Computed values

When randomly distributed W_Ni substitutional defects in nickel disilicide [Fm3̄m, no. 225] (c = 2.9/100 per lattice site, or 9% relative to Ni sites only) is calculated with DFT-PBEsol, the minimum interatomic distance r_min for W-W pairs is 3.19 Å, the minimum W–Ni nearest-neighbor distance is 3.18 Å, the minimum W–Si nearest-neighbor distance is 2.40 Å, the minimum interatomic distance r_min for Ni-Ni pairs is 3.53 Å, the minimum Ni–Si nearest-neighbor distance is 2.15 Å and the minimum interatomic distance r_min for Si-Si pairs is 2.34 Å.